At the PBEsol level, the (010) surface of AuAg₄Al (space group Cmmm) (18.8 Å slab) shows an electronic density of states near the Fermi level (within about 0.2 eV) of 0.318 states/eV per atom.